Relaxed structures from a DFT study of these cases:
- an O vacancy with 2 N in place of 2 O beside it near the interface of orthorhombic Hf0.5Zr0.5O2(100) on amorphous Al2O3
- an O vacancy near the interface of orthorhombic Hf0.5Zr0.5O2(100) on amorphous Al2O3

They can include metastable forms and reference structures, such as a clean host or a free molecule. Learned potentials proposed many of the starting structures, and made any amorphous part.

A periodic cell (Al54Hf25N2O178Zr25, charge +2), relaxed in r2SCAN:
284
Lattice="11.3069 0 0 0.0483 11.343 0 0 0 24.4208" pbc="T T T"
O 6.186 1.576 0.104
O 7.103 3.975 0.053
O 3.62 8.168 0.08
O 7.458 8.715 0.119
O 4.481 10.752 0.072
O 1.401 3.393 0.183
O 4.671 4.47 0.228
O 8.649 6.118 0.247
O 10.059 10.101 0.366
O 8.905 2.15 0.453
O 1.801 10.983 0.517
O 11.146 6.478 0.552
Zr 6.418 11.069 0.92
Zr 4.139 6.382 1.046
Zr 1.909 1.632 1.147
Zr 8.839 4.245 1.195
Zr 11.095 8.37 1.232
Hf 1.078 5.062 1.434
Hf 3.251 9.726 1.447
Hf 9.859 0.628 1.547
Hf 5.526 3.034 1.463
Hf 7.54 7.235 1.512
O 3.786 1.821 1.804
O 8.161 10.947 1.956
O 10.645 4.044 2.084
O 1.548 8.601 2.059
O 5.918 6.199 2.228
O 9.444 7.932 2.422
O 0.404 1.151 2.503
O 2.8 5.649 2.53
O 5.088 10.216 2.456
O 7.294 3.419 2.572
O 6.062 1.222 2.718
O 3.862 8.011 2.725
O 1.63 3.408 2.801
O 8.353 5.682 2.828
O 10.585 10.276 2.833
O 0.384 6.397 3.127
O 7.101 8.555 3.122
O 2.644 10.959 3.101
O 9.38 1.784 3.203
O 4.872 3.952 3.219
Zr 4.348 0.656 3.718
Zr 8.806 9.681 3.703
Zr 11.142 2.915 3.79
Zr 2.113 7.442 3.785
Zr 6.575 5.15 3.873
Hf 7.548 1.866 4.082
Hf 3.072 4.108 4.119
Hf 9.879 6.395 4.074
Hf 5.325 8.678 4.079
Hf 0.807 10.927 4.083
O 3.184 2.045 4.633
O 0.954 8.889 4.637
O 7.716 11.14 4.618
O 10.002 4.368 4.671
O 5.436 6.641 4.703
O 0.156 1.305 5.136
O 2.421 5.852 5.148
O 9.22 8.127 5.098
O 4.692 10.415 5.118
O 6.937 3.562 5.208
O 5.814 1.329 5.404
O 1.313 3.583 5.421
O 8.091 5.867 5.402
O 3.558 8.157 5.389
O 10.37 10.407 5.407
O 8.855 2.062 5.823
O 11.133 6.602 5.82
O 6.621 8.88 5.81
O 2.093 11.112 5.832
O 4.353 4.323 5.851
Zr 1.967 1.821 6.406
Zr 8.755 4.122 6.414
Zr 4.236 6.398 6.412
Zr 11.025 8.67 6.378
Zr 6.531 10.923 6.386
Hf 10.003 0.658 6.703
Hf 0.97 5.189 6.723
Hf 7.778 7.464 6.714
Hf 3.272 9.737 6.725
Hf 5.504 2.913 6.761
O 3.798 1.754 7.313
O 10.595 4.039 7.303
O 6.088 6.318 7.268
O 1.552 8.62 7.292
O 8.352 10.849 7.275
O 0.471 1.154 7.749
O 2.74 5.703 7.748
O 7.279 3.454 7.803
O 9.549 7.99 7.769
O 5.058 10.246 7.801
O 8.457 5.73 8.008
O 3.905 8.005 8.024
O 10.701 10.243 8.006
O 6.151 1.203 8.098
O 1.625 3.428 8.064
O 9.422 1.817 8.467
O 4.906 4.067 8.487
O 0.388 6.335 8.475
O 7.187 8.581 8.472
O 2.708 10.867 8.511
Zr 11.109 2.924 9.046
Zr 6.636 5.223 9.018
Zr 2.112 7.471 9.02
Zr 8.926 9.732 9.027
Zr 4.394 0.627 9.062
Hf 3.083 4.142 9.328
Hf 0.842 10.896 9.3
Hf 7.637 1.925 9.415
Hf 9.895 6.43 9.366
Hf 5.38 8.669 9.371
O 5.407 6.644 9.842
O 0.946 8.884 9.929
O 7.827 11.225 9.89
O 3.334 2.107 9.974
O 10.013 4.394 9.965
O 0.232 1.27 10.326
O 2.437 5.849 10.294
O 6.949 3.64 10.405
O 9.301 8.153 10.44
O 4.811 10.406 10.534
O 8.079 5.909 10.58
O 10.346 10.481 10.628
O 1.356 3.592 10.737
O 3.552 8.223 10.73
O 5.869 1.367 10.87
O 8.928 2.069 11.14
O 6.751 8.892 11.069
O 4.355 4.418 11.165
O 11.16 6.664 11.222
O 2.149 11.028 11.188
Zr 1.954 1.675 11.511
Zr 4.171 6.452 11.606
Zr 6.71 10.843 11.592
Zr 8.688 4.164 11.665
Zr 11.095 8.799 11.661
Hf 5.318 2.958 12.032
Hf 0.962 5.195 11.959
Hf 7.897 7.407 11.993
Hf 10.104 0.677 12.152
Hf 3.441 9.748 12.207
O 5.939 6.763 12.453
O 10.549 4.188 12.595
O 3.55 2.057 12.732
O 2.529 6.176 12.798
O 1.577 8.682 12.812
O 8.478 10.812 12.772
O 0.492 1.667 12.927
O 7.087 3.204 12.943
O 8.274 5.664 13.138
O 9.64 8.111 13.127
O 11.096 10.401 13.119
O 5.631 10.922 13.28
O 9.52 2.01 13.83
O 1.493 3.995 13.797
N 4.04 8.302 13.779
O 7.318 8.396 13.795
Al 11.079 3.026 13.862
Al 5.738 7.677 14.045
O 2.85 10.65 13.96
Al 2.268 7.366 14.127
Al 8.703 9.546 14.102
Al 2.969 2.955 14.168
O 4.455 3.906 14.158
Al 1.188 10.056 14.21
Al 7.961 2.605 14.312
O 0.368 6.427 14.44
Al 10.218 7.373 14.714
Al 7.719 5.618 14.818
O 5.978 6.118 14.946
Al 6.319 11.341 14.853
Al 3.962 9.742 15.196
O 6.955 1.572 15.259
Al 4.459 5.231 15.28
O 1.6 8.552 15.341
O 8.146 3.992 15.404
Al 1.039 5.018 15.378
O 2.786 5.931 15.398
O 10.054 9.052 15.391
O 7.747 10.404 15.356
O 2.23 2.192 15.468
O 10.937 3.811 15.478
O 8.934 6.602 15.643
O 0.682 11.063 15.646
O 4.884 11.303 15.785
N 5.095 8.551 16.276
Al 1.587 1.006 16.49
Al 9.533 3.773 16.544
Al 10.984 9.982 16.608
O 3.014 10.09 16.729
Al 7.307 1.825 16.996
O 4.423 4.942 17.034
Al 8.134 10.11 17.043
Al 2.127 8.667 17.057
O 9.056 2.167 17.171
O 1.153 5.192 17.221
O 6.942 6.07 17.425
Al 4.21 11.207 17.429
Al 8.714 6.72 17.53
Al 6.203 7.742 17.513
O 7.863 8.437 17.506
O 9.728 10.794 17.499
Al 2.866 5.674 17.58
O 5.355 9.51 17.566
O 7.224 0.199 17.723
O 6.377 3.022 17.719
O 9.56 5.013 17.736
O 2.805 0.965 17.82
O 0.389 1.342 17.772
Al 5.948 4.652 17.9
O 2.905 7.392 17.925
O 0.66 9.219 17.88
O 10.308 7.254 18.101
Al 10.031 1.094 18.257
Al 11.205 5.711 18.457
O 4.959 0.043 19.036
Al 1.595 1.125 19.168
O 5.564 7.608 19.253
Al 11.243 8.275 19.267
O 3.08 5.389 19.401
Al 5.014 9.332 19.403
Al 6.934 0.081 19.454
O 0.949 6.838 19.501
O 5.823 4.862 19.647
O 10.137 2.133 19.75
O 1.616 2.865 19.763
O 8.143 6.603 19.813
Al 2.675 7.214 19.828
O 3.305 9.071 19.892
O 8.774 0.174 19.97
O 10.741 4.76 19.963
O 0.501 11.179 19.986
Al 6.389 6.402 20.238
O 9.81 8.857 20.209
O 6.748 1.598 20.318
O 4.396 2.783 20.317
O 8.044 3.679 20.317
Al 3.01 3.875 20.276
O 6.469 9.97 20.286
O 2.734 0.499 20.439
Al 4.411 1.022 20.427
Al 0.027 3.194 20.442
Al 9.032 5.089 20.375
Al 6.199 3.337 20.542
Al 8.558 1.965 20.627
Al 2.056 10.207 20.716
Al 10.237 10.575 20.659
O 0.876 8.864 20.917
Al 8.913 7.662 21.255
O 2.992 7.14 21.762
O 4.981 0.245 21.927
O 9.188 5.963 21.88
O 2.492 4.277 21.966
O 6.269 6.256 21.988
O 7.703 8.673 22.049
Al 6.312 10.248 22.049
O 0.189 2.734 22.14
O 6.203 3.475 22.32
O 8.728 2.077 22.385
Al 0.261 8.127 22.401
O 2.755 10.092 22.395
O 10.301 10.59 22.399
O 0.435 6.363 22.474
O 5.257 8.864 22.488
Al 2.091 5.88 22.663
Al 3.559 8.543 22.766
Al 1.769 2.958 22.933
O 9.863 8.041 22.929
Al 3.634 0.119 23.096
Al 6.527 7.754 23.079
O 7.416 10.871 23.327
O 2.722 1.578 23.369
Al 10.169 2.464 23.432
Al 6.012 4.957 23.395
Al 10.093 5.999 23.45
Al 8.819 9.596 23.418
Al 7.323 2.469 23.458
O 0.814 8.954 23.819
Al 0.241 10.697 23.809
O 10.063 4.205 23.852
O 11.129 1.11 24.255
O 5.937 6.638 24.304
O 2.404 5.834 24.382

A periodic cell (Al54Hf25N2O178Zr25, charge +3, net moment 1 μB), relaxed in r2SCAN:
284
Lattice="11.3069 0 0 0.0483 11.343 0 0 0 24.4208" pbc="T T T"
O 6.188 1.575 0.11
O 7.105 3.975 0.068
O 3.624 8.172 0.078
O 7.457 8.724 0.126
O 4.494 10.74 0.068
O 1.411 3.403 0.184
O 4.671 4.471 0.233
O 8.65 6.124 0.249
O 8.905 2.153 0.45
O 10.063 10.112 0.361
O 1.817 10.993 0.508
O 11.15 6.49 0.552
Zr 6.417 11.073 0.94
Zr 4.137 6.386 1.051
Zr 1.908 1.642 1.151
Zr 8.84 4.25 1.201
Zr 11.092 8.382 1.236
Hf 1.077 5.066 1.433
Hf 3.251 9.726 1.447
Hf 9.859 0.631 1.547
Hf 5.525 3.032 1.467
Hf 7.533 7.234 1.517
O 3.787 1.812 1.807
O 8.167 10.945 1.962
O 10.646 4.044 2.086
O 1.548 8.603 2.058
O 5.914 6.192 2.235
O 9.442 7.931 2.423
O 0.403 1.146 2.503
O 2.797 5.645 2.53
O 5.083 10.214 2.461
O 7.293 3.414 2.578
O 6.062 1.213 2.715
O 3.86 8.005 2.721
O 1.629 3.401 2.795
O 8.348 5.68 2.827
O 10.588 10.268 2.824
O 0.38 6.392 3.128
O 7.096 8.553 3.124
O 2.64 10.951 3.104
O 9.378 1.78 3.204
O 4.868 3.942 3.222
Zr 4.342 0.651 3.717
Zr 8.807 9.677 3.701
Zr 11.14 2.91 3.787
Zr 2.109 7.436 3.783
Zr 6.57 5.142 3.874
Hf 7.544 1.858 4.08
Hf 3.066 4.1 4.115
Hf 9.874 6.39 4.07
Hf 5.319 8.669 4.079
Hf 0.803 10.918 4.079
O 3.172 2.035 4.632
O 0.942 8.88 4.636
O 7.708 11.131 4.62
O 9.995 4.36 4.67
O 5.427 6.632 4.704
O 0.148 1.295 5.136
O 2.411 5.842 5.144
O 9.209 8.118 5.098
O 4.682 10.405 5.12
O 6.928 3.551 5.21
O 5.801 1.319 5.395
O 1.302 3.573 5.413
O 8.082 5.858 5.396
O 3.547 8.146 5.384
O 10.353 10.398 5.396
O 8.845 2.051 5.822
O 4.342 4.311 5.848
O 11.12 6.593 5.82
O 6.608 8.869 5.815
O 2.08 11.099 5.833
Zr 1.954 1.808 6.397
Zr 8.747 4.112 6.404
Zr 4.224 6.384 6.405
Zr 11.01 8.661 6.368
Zr 6.519 10.914 6.378
Hf 9.993 0.646 6.695
Hf 0.955 5.176 6.71
Hf 7.767 7.452 6.707
Hf 3.26 9.723 6.719
Hf 5.494 2.9 6.751
O 3.786 1.739 7.309
O 10.582 4.024 7.3
O 6.081 6.3 7.259
O 1.538 8.599 7.287
O 8.34 10.837 7.277
O 2.722 5.685 7.739
O 0.457 1.14 7.751
O 7.27 3.438 7.801
O 9.536 7.978 7.771
O 5.047 10.229 7.803
O 8.449 5.715 8.001
O 3.89 7.988 8.019
O 10.691 10.228 7.995
O 6.141 1.185 8.086
O 1.603 3.406 8.052
O 9.408 1.796 8.468
O 4.895 4.047 8.477
O 0.371 6.318 8.472
O 7.176 8.565 8.479
O 2.694 10.846 8.507
Zr 4.378 0.611 9.046
Zr 11.088 2.912 9.041
Zr 6.631 5.2 8.997
Zr 2.087 7.457 8.999
Zr 8.912 9.726 9.014
Hf 3.063 4.107 9.299
Hf 0.824 10.897 9.287
Hf 7.621 1.907 9.406
Hf 9.879 6.419 9.355
Hf 5.365 8.654 9.358
O 5.392 6.62 9.812
O 0.935 8.877 9.925
O 7.806 11.207 9.899
O 3.299 2.077 9.957
O 9.991 4.385 9.96
O 0.21 1.264 10.332
O 2.417 5.816 10.277
O 6.934 3.623 10.406
O 9.283 8.144 10.445
O 4.779 10.384 10.541
O 8.06 5.9 10.574
O 10.329 10.473 10.617
O 1.338 3.583 10.74
O 3.533 8.184 10.719
O 5.847 1.345 10.851
O 8.912 2.061 11.138
O 4.334 4.364 11.132
O 6.716 8.867 11.083
O 11.153 6.662 11.22
O 2.117 11.025 11.169
Zr 1.938 1.679 11.511
Zr 4.154 6.373 11.528
Zr 11.073 8.794 11.643
Zr 6.688 10.824 11.594
Zr 8.678 4.152 11.657
Hf 5.326 2.927 12.016
Hf 0.965 5.202 11.957
Hf 7.893 7.396 11.976
Hf 10.088 0.673 12.142
Hf 3.365 9.72 12.134
O 5.896 6.721 12.421
O 10.544 4.197 12.588
O 3.541 2.066 12.727
O 2.551 6.205 12.789
O 1.577 8.68 12.792
O 8.468 10.796 12.77
O 0.48 1.659 12.934
O 7.079 3.196 12.946
O 8.249 5.663 13.132
O 9.621 8.108 13.131
O 11.084 10.393 13.106
O 5.656 11.003 13.3
O 9.51 2.019 13.825
Al 11.069 3.03 13.845
O 1.499 4.003 13.782
O 7.277 8.386 13.789
Al 5.704 7.636 13.944
N 4.052 8.391 13.87
O 2.813 10.707 13.896
Al 2.268 7.386 14.125
Al 8.677 9.53 14.093
Al 2.978 2.974 14.158
O 4.467 3.919 14.153
Al 1.169 10.085 14.193
Al 7.962 2.627 14.319
O 0.374 6.417 14.429
Al 10.24 7.391 14.709
Al 7.722 5.635 14.817
Al 6.304 0.037 14.86
O 5.977 6.169 14.972
Al 3.947 9.885 15.087
O 6.982 1.59 15.287
Al 4.473 5.237 15.276
O 1.521 8.565 15.318
O 8.156 4.01 15.415
Al 1.049 5.01 15.369
O 2.806 5.951 15.391
O 10.036 9.068 15.396
O 7.726 10.375 15.366
O 2.261 2.251 15.498
O 10.953 3.792 15.474
O 8.948 6.617 15.633
O 0.696 11.096 15.642
O 4.912 11.305 15.798
Al 1.535 1.081 16.483
Al 9.554 3.753 16.547
N 5.239 8.652 16.545
Al 11.002 9.998 16.593
O 3.077 10.013 16.657
Al 7.315 1.815 17.023
O 4.456 4.961 17.033
Al 2.105 8.655 17.019
Al 8.182 10.107 17.04
O 9.05 2.171 17.211
O 1.181 5.199 17.209
Al 4.183 11.201 17.434
O 7.007 6.013 17.455
Al 8.788 6.688 17.498
O 7.897 8.433 17.531
O 9.753 10.807 17.49
Al 2.889 5.684 17.569
O 5.302 9.537 17.633
O 7.22 0.168 17.719
O 6.352 2.984 17.749
O 9.618 5.013 17.715
Al 6.328 7.639 17.674
O 2.751 0.898 17.799
O 0.363 1.4 17.779
Al 5.959 4.619 17.922
O 2.968 7.413 17.87
O 0.678 9.238 17.872
O 10.341 7.261 18.1
Al 10.024 1.093 18.311
Al 11.244 5.718 18.455
O 4.947 0.045 19.048
Al 1.575 1.136 19.167
O 5.6 7.624 19.324
Al 11.263 8.294 19.269
O 3.106 5.407 19.389
Al 6.958 0.103 19.457
O 0.996 6.867 19.466
Al 5.037 9.359 19.497
O 5.825 4.865 19.664
O 10.16 2.172 19.778
O 1.635 2.885 19.753
O 8.147 6.609 19.837
Al 2.71 7.225 19.825
O 8.817 0.209 19.915
O 3.317 9.077 19.89
O 10.765 4.795 19.969
O 0.493 11.186 19.962
O 9.814 8.866 20.202
O 6.778 1.608 20.327
O 4.408 2.788 20.317
O 8.053 3.705 20.319
Al 3.029 3.892 20.274
Al 6.41 6.379 20.299
O 6.507 10.004 20.309
O 2.722 0.511 20.432
Al 4.399 1.029 20.439
Al 9.054 5.105 20.395
Al 0.055 3.228 20.455
Al 8.582 1.999 20.636
Al 6.209 3.337 20.563
Al 2.057 10.218 20.717
Al 10.246 10.58 20.657
O 0.876 8.878 20.913
Al 8.926 7.676 21.27
O 3.005 7.152 21.754
O 4.978 0.249 21.928
O 9.201 5.975 21.895
O 2.508 4.295 21.959
O 6.275 6.246 22.028
O 0.211 2.757 22.148
O 7.705 8.675 22.059
Al 6.32 10.269 22.075
O 6.217 3.473 22.334
O 8.745 2.088 22.389
Al 0.27 8.14 22.407
O 2.762 10.101 22.388
O 10.309 10.608 22.393
O 0.445 6.378 22.468
O 5.262 8.867 22.467
Al 2.1 5.895 22.663
Al 3.564 8.552 22.77
Al 1.792 2.976 22.938
O 9.872 8.06 22.93
Al 3.635 0.124 23.111
Al 6.531 7.765 23.099
O 7.432 10.886 23.334
O 2.737 1.592 23.368
Al 10.187 2.476 23.436
Al 6.015 4.953 23.418
Al 8.822 9.605 23.427
Al 7.343 2.464 23.479
Al 10.102 6.006 23.463
O 0.822 8.968 23.821
Al 0.248 10.71 23.809
O 10.072 4.213 23.861
O 11.139 1.121 24.259
O 5.938 6.651 24.325
O 2.407 5.842 24.381

A periodic cell (Al54Hf25N2O178Zr25, charge +3, net moment 1 μB), relaxed in r2SCAN:
284
Lattice="11.3069 0 0 0.0483 11.343 0 0 0 24.4208" pbc="T T T"
O 6.213 1.612 0.105
O 7.126 4.016 0.058
O 3.639 8.169 0.111
O 7.55 8.67 0.102
O 4.482 10.778 0.104
O 1.402 3.4 0.179
O 4.672 4.501 0.216
O 8.77 6.146 0.22
O 10.063 10.113 0.357
O 8.942 2.163 0.471
O 11.046 6.452 0.467
O 1.791 10.968 0.526
Zr 6.422 11.105 0.935
Zr 1.912 1.626 1.137
Zr 4.15 6.39 1.065
Zr 8.873 4.209 1.176
Zr 11.071 8.463 1.275
Hf 9.863 0.63 1.532
Hf 5.523 3.042 1.463
Hf 1.095 5.025 1.463
Hf 7.53 7.236 1.529
Hf 3.256 9.726 1.458
O 3.786 1.827 1.808
O 8.173 10.938 1.969
O 10.659 4.019 2.07
O 1.546 8.585 2.057
O 5.907 6.193 2.248
O 9.446 7.909 2.421
O 0.398 1.13 2.499
O 2.813 5.624 2.537
O 5.092 10.203 2.475
O 7.302 3.402 2.567
O 6.058 1.215 2.709
O 3.852 7.996 2.733
O 1.63 3.393 2.792
O 8.355 5.666 2.785
O 10.608 10.217 2.804
O 0.369 6.375 3.08
O 7.1 8.534 3.111
O 2.642 10.945 3.108
O 9.38 1.756 3.209
O 4.878 3.936 3.225
Zr 4.348 0.636 3.723
Zr 8.806 9.671 3.707
Zr 11.139 2.882 3.798
Zr 2.106 7.416 3.787
Zr 6.583 5.125 3.871
Hf 7.544 1.842 4.082
Hf 3.078 4.077 4.127
Hf 9.872 6.366 4.068
Hf 5.315 8.654 4.087
Hf 0.808 10.902 4.085
O 3.171 2.014 4.634
O 0.933 8.86 4.628
O 7.697 11.109 4.621
O 9.989 4.336 4.653
O 5.436 6.614 4.709
O 0.143 1.273 5.136
O 2.405 5.818 5.135
O 9.204 8.097 5.088
O 4.674 10.388 5.128
O 6.923 3.533 5.206
O 5.803 1.298 5.404
O 1.3 3.545 5.409
O 8.088 5.837 5.38
O 3.544 8.125 5.374
O 10.337 10.381 5.385
O 8.838 2.027 5.822
O 11.123 6.569 5.797
O 6.609 8.851 5.812
O 2.07 11.073 5.831
O 4.338 4.282 5.853
Zr 1.949 1.785 6.408
Zr 8.732 4.086 6.413
Zr 4.225 6.362 6.407
Zr 10.997 8.638 6.369
Zr 6.502 10.892 6.393
Hf 9.975 0.622 6.705
Hf 0.947 5.144 6.71
Hf 7.759 7.422 6.71
Hf 3.251 9.695 6.725
Hf 5.488 2.874 6.771
O 3.78 1.703 7.311
O 10.572 3.981 7.289
O 6.082 6.267 7.259
O 1.527 8.575 7.274
O 8.316 10.827 7.294
O 0.444 1.11 7.748
O 2.715 5.654 7.722
O 7.265 3.404 7.804
O 9.523 7.952 7.764
O 5.038 10.201 7.813
O 1.599 3.378 8.05
O 8.444 5.68 7.992
O 3.892 7.955 7.99
O 10.662 10.201 7.99
O 6.116 1.166 8.13
O 9.387 1.754 8.485
O 4.888 4.021 8.481
O 0.357 6.279 8.451
O 7.168 8.533 8.478
O 2.678 10.814 8.507
Zr 11.083 2.876 9.043
Zr 6.624 5.162 9.014
Zr 2.085 7.408 8.986
Zr 8.885 9.711 9.032
Zr 4.356 0.574 9.069
Hf 3.063 4.078 9.314
Hf 0.797 10.86 9.287
Hf 9.872 6.391 9.352
Hf 5.364 8.613 9.36
Hf 7.612 1.851 9.457
O 5.385 6.589 9.813
O 0.911 8.833 9.912
O 3.287 2.041 9.958
O 10.015 4.353 9.972
O 7.738 11.148 9.951
O 0.182 1.233 10.331
O 2.41 5.776 10.256
O 6.928 3.58 10.414
O 9.259 8.12 10.433
O 8.07 5.855 10.557
O 3.494 8.109 10.619
O 4.735 10.343 10.572
O 10.303 10.45 10.618
O 1.323 3.532 10.725
O 5.834 1.3 10.979
O 6.679 8.843 11.101
O 2.049 10.982 11.142
O 8.91 2.022 11.162
O 4.327 4.338 11.153
O 11.111 6.616 11.198
Zr 1.91 1.641 11.508
Zr 4.152 6.366 11.577
Zr 11.036 8.767 11.641
Zr 8.669 4.125 11.664
Zr 6.639 10.779 11.688
Hf 0.886 5.129 11.928
Hf 7.9 7.355 11.971
Hf 3.263 9.602 12.016
Hf 5.302 2.935 12.104
Hf 10.093 0.65 12.183
O 5.988 6.6 12.366
O 10.521 4.126 12.628
O 3.503 1.988 12.728
O 2.46 6.064 12.741
O 1.516 8.601 12.749
O 8.459 10.759 12.778
O 0.486 1.649 12.956
O 7.109 3.2 12.97
O 8.346 5.654 13.134
O 9.645 8.078 13.147
O 11.12 10.372 13.113
N 3.967 7.984 13.428
O 5.636 10.863 13.504
O 7.313 8.315 13.772
O 2.909 10.546 13.829
O 9.532 1.964 13.873
Al 11.052 3.005 13.94
O 1.448 3.923 13.868
Al 5.714 7.518 13.928
O 4.447 3.816 14.083
Al 2.2 7.242 14.085
Al 8.705 9.485 14.103
Al 2.937 2.887 14.168
Al 1.224 9.981 14.194
Al 8.009 2.646 14.348
O 0.368 6.385 14.439
Al 7.767 5.625 14.804
Al 10.224 7.342 14.755
O 6.003 5.975 14.865
Al 6.408 0.063 14.98
Al 4.189 10.167 15.022
Al 4.485 5.121 15.23
O 7.041 1.633 15.328
O 2.814 5.861 15.336
O 1.606 8.485 15.273
O 8.173 4.028 15.424
Al 1.031 4.988 15.4
N 5.325 8.669 15.414
O 10.099 9.031 15.398
O 7.847 10.412 15.371
O 2.346 2.128 15.54
O 10.879 3.864 15.581
O 0.798 11.015 15.636
O 8.946 6.586 15.729
O 4.994 0.11 15.972
Al 1.63 0.966 16.535
O 3.258 9.94 16.528
Al 11.066 9.958 16.586
Al 9.448 3.895 16.689
O 4.435 4.845 16.97
Al 2.242 8.632 16.952
Al 7.335 1.911 17.071
Al 6.173 8.12 17.075
Al 8.279 10.232 17.065
O 9.09 2.234 17.246
O 1.213 5.242 17.221
O 6.668 6.411 17.431
O 7.897 8.569 17.415
Al 2.956 5.658 17.53
O 9.869 10.848 17.486
Al 4.314 11.013 17.563
O 7.298 0.249 17.729
O 6.469 3.181 17.724
Al 8.594 6.834 17.698
O 0.445 1.422 17.776
O 3.144 7.384 17.765
O 0.761 9.161 17.811
O 2.757 0.633 17.873
Al 5.96 4.799 17.888
O 5.35 9.401 17.944
O 9.04 5.028 17.979
O 10.358 7.139 18.25
Al 10.097 1.148 18.278
Al 0.246 5.851 18.598
O 5.052 0.298 19.041
Al 1.627 1.102 19.194
O 3.133 5.357 19.337
Al 0.059 8.337 19.297
Al 6.881 0.126 19.449
O 1.244 7.007 19.484
O 5.877 4.888 19.648
Al 5.027 9.208 19.642
O 8.002 6.771 19.706
O 10.197 2.152 19.785
O 1.689 2.86 19.759
O 10.876 4.758 19.8
Al 3.078 7.247 19.788
O 8.809 0.2 19.942
O 5.016 7.464 19.873
O 3.246 9.202 19.867
Al 9.057 5.115 19.954
O 0.52 11.189 19.969
O 9.831 8.902 20.117
O 8.109 3.703 20.324
Al 3.065 3.887 20.271
Al 6.319 6.416 20.323
O 6.816 1.629 20.367
O 4.453 2.832 20.362
Al 0.097 3.217 20.421
O 6.447 10.028 20.353
O 2.745 0.553 20.533
Al 4.425 1.081 20.472
Al 6.272 3.364 20.523
Al 8.602 1.987 20.628
Al 10.248 10.59 20.642
Al 2.057 10.243 20.751
O 0.829 8.941 20.972
Al 8.911 7.697 21.13
O 9.306 5.976 21.567
O 3.04 7.169 21.823
O 4.999 0.294 21.978
O 2.532 4.301 21.969
O 7.734 8.702 22.025
O 0.229 2.766 22.128
O 6.395 6.243 22.071
Al 6.323 10.307 22.103
O 6.231 3.505 22.317
O 8.741 2.051 22.398
Al 0.267 8.12 22.406
O 2.763 10.097 22.438
O 10.289 10.58 22.395
O 0.465 6.351 22.453
O 5.295 8.9 22.553
Al 2.129 5.902 22.662
Al 3.594 8.559 22.802
Al 1.801 2.978 22.928
O 9.861 7.993 22.854
Al 3.639 0.137 23.112
Al 6.586 7.779 23.096
Al 10.076 5.966 23.228
O 2.728 1.592 23.41
Al 7.323 2.503 23.422
Al 10.192 2.462 23.393
Al 6.036 4.976 23.397
Al 8.841 9.576 23.381
O 7.429 10.868 23.392
O 10.02 4.206 23.771
Al 0.247 10.697 23.79
O 0.783 8.927 23.851
O 11.142 1.109 24.233
O 2.338 5.875 24.417
O 5.989 6.67 24.353
